Simulation summary

1. bare Ru(0001) vs. methylated a-SiO2 as a SiOCH model (2.8 nm⁻² Si-CH3, 1.4 nm⁻² OH), initial uptake of RuO4 after the inhibitor butylamine (100 Pa; a layer with a one-molecule gap in each cell wherever it stays), P_prec = 10 Pa: transition-state theory on r²SCAN+rVV10 (no better than guessing on published processes) (remark: this method missed its lab check on sticking probabilities; first steps on ideal surfaces, not a film's selectivity; one patch of a glass that a learned potential made; the slab may have a lower form; this approach missed its lab check on selectivity; uptake on Ru(0001) may be too high; uptake on SiOCH may be too low) log10 of the ratio of the uptake rate on Ru(0001) to that on SiOCH at 150 °C 13.2, log10 of the ratio of the uptake rate on Ru(0001) to that on SiOCH at 250 °C 11.5, log10 of the ratio of the uptake rate on Ru(0001) to that on SiOCH at 350 °C 10.2